r²SCAN+rVV10 run on free-standing (110) slab of tetragonal (P42/nmc) HfO2 with 4 cation layers, H2O adsorbed on both surfaces at 2 per 26 Å² each, indexed to lattice parameters 3.6, 3.6 and 5.2 Å (remark: not checked against measurements) finished: cation layer 1–2 spacing (surface layer = 1, avg. of both sides) = 2.522 Å, cation layer 2–3 spacing (surface layer = 1, avg. of both sides) = 2.511 Å
r²SCAN+rVV10 run on a free-standing (100) film of 6 cation layers cut from non-polar orthorhombic (Pbcn) ZrO2, indexed on a 5.0 × 5.6 × 5.2 Å cell, with 2 H2O taken up on each face per 29 Å² cell (remark: not checked against measurements; the Pbcn crystal isn't quite a minimum) finished: cation layer 1–2 spacing (surface layer = 1, avg. of both sides) = 2.584 Å, cation layer 2–3 spacing (surface layer = 1, avg. of both sides) = 2.450 Å, cation layer 3–4 spacing (surface layer = 1, avg. of both sides) = 2.557 Å
r²SCAN+rVV10 run on free-standing (110) slab of tetragonal (P42/nmc) Hf0.5Zr0.5O2 with 6 cation layers, hkl for a 3.6 × 3.6 × 5.2 Å cell, Hf/Zr planes alternating, 1 × (O → 2 F) per face per 26 Å² (remark: not checked against measurements; it may have no barrier to the lower form; only metastable) finished: d_1,2 (cation layers numbered from the higher-E_vac surface) = 2.597 Å, d_2,3 (cation layers numbered from the higher-E_vac surface) = 2.525 Å, d_3,4 (cation layers numbered from the higher-E_vac surface) = 2.545 Å, d_4,5 (cation layers numbered from the higher-E_vac surface) = 2.522 Å, d_5,6 (cation layers numbered from the higher-E_vac surface) = 2.600 Å
r²SCAN+rVV10 run on freestanding anatase-phase (I41/amd) TiO2 nanosheet with (112) faces and 6 cation layers, O-to-N exchange at 3:2, 1× per face per 29 Å² cell (remark: not checked against measurements) finished: cation layer 1–2 spacing (surface layer = 1, avg. of both sides) = 1.699 Å, cation layer 2–3 spacing (surface layer = 1, avg. of both sides) = 2.359 Å, cation layer 3–4 spacing (surface layer = 1, avg. of both sides) = 2.307 Å